Computed values

## Ba4 La1 O12 Ru3 (No. 12), Mn_{Ru} (site 1 of 2), 1-in-6 replacement
r²SCAN results
energy of substitution: -2.92 eV

## O1 Ti3 Zn2 (No. 213), Al_{Zn}, 1-in-8 replacement
r2SCAN+rVV10 results
energy of substitution: -0.53 eV

## Ge2 W1 (No. 139), Mn_{Ge}, 1-in-18 replacement
HSE results
remark: doubtful: it includes the strain energy of another functional's geometry
energy of substitution: 0.52 eV

## Ca1 Rh1 Zn1 (No. 12), Ag_{Zn}, 1-in-12 replacement
GGA-PBEsol results
remark: doubtful: it relaxed to a cell whose proportions differ from the given one's by over 8%
energy of substitution: 0.42 eV

## Ru3 Sn7 (No. 229), Sb_{Sn} (4-fold site), 1-in-28 replacement
GGA-PBEsol results
energy of substitution: -0.16 eV

## Be1 Te4 Zn3 (No. 215), Sb_{Te}, 1-in-16 replacement
GGA-PBEsol results
remark: doubtful
energy of substitution: 1.46 eV

## Hg3Se2Te (Pmm2), As substituting for Te, 1 in 4
HSE results
remark: doubtful: it includes the strain energy of another functional's geometry
energy of substitution: 1.33 eV

## Ag1 Cu8 Pt3 (No. 47), Pd_{Pt} (next to 12 Cu), 1-in-12 replacement
r²SCAN results
energy of substitution: 0.21 eV

## In1 O6 Sc3 (No. 148), Pb_{Sc} (site 1 of 2), 1-in-12 replacement
MACE-MPA-0 (machine-learned potential) results
energy of substitution: 7.39 eV

## Mo2 Ta1 W2 (No. 166), Ti_{W}, 1-in-14 replacement
PET-OMAD-S (machine-learned potential) results
energy of substitution: -0.27 eV

## graphite (C) (No. 194), Al_{C} (site 1 of 2), 1-in-48 replacement
LDA results
remark: doubtful: it includes the strain energy of another functional's geometry
energy of substitution: 7.45 eV

## Ga4As3Sb (Pmm2), Ge substituting for As (site 1 of 2), 1 in 12
r²SCAN results
remark: doubtful
energy of substitution: 1.09 eV